Computed values

WTi4C5 [R-3m], uniaxially strained by +2.4% along [0001]
functional: DFT (PBE)
D(E) averaged from about 0.2 eV below to about 0.2 eV above EF: 0.224 states/eV per atom
strain energy per atom: 7.990 meV per atom
uniaxial stress σ (positive in tension): 10.58 GPa